Calculated properties

formula, space group, case, functional, result
GaAl7P2As6, "Pm, no. 6", -, PET-OMAD-S (machine-learned potential), lowest q = 0 optical phonon frequency ν_opt (minus sign if imaginary) 55.37 cm^-1
TaW7, P4/mmm, +1% biaxial strain in the (100) plane, DFT (PBEsol), volume 16.1 A^3/atom
MnFeGe, "P6_3/mmc, no. 194", pressure: 3 GPa, PBEsol+DMFT, calculated energy gap 0.00 eV
ScGeSbSe4, R3m, +1.6% biaxial strain in the (0001) plane, rev-vdW-DF2, strain energy Es 3.333 meV per atom; mean in-plane stress (negative in compression) 1.399 GPa